First-principles data

Q: What does HSE06 ΔSCF on r2SCAN+rVV10 geometries give for a Si atom (in C8H11O2Si; bonded to 2 O and C, and to O of the surface) of the adsorbed product of the step O-H* + SiPh(OMe)3 → O-SiPh(OMe)2* + MeOH on amorphous SiO₂ bearing 4.1 OH groups per square nanometer (0.69 nm⁻² coverage) (remark: not checked against measurements; one small patch, and a learned potential made the glass; the surface is metastable, as it has a lower form; the product may have lower forms)?
A: The core-level Si 2p3/2 binding-energy shift (relative to Si bonded to 3 O and C in gaseous SiPh(OMe)3) is 0.68 eV.